First-principles data

orthorhombic KPbInF6 (potassium lead indium fluoride) [Imma, No. 74] was studied in r2SCAN, where its me* along b equals 0.93 mₑ, its conduction-band effective mass along a equals 0.98 mₑ and its electron mass parallel to the c-axis equals 1.3 mₑ.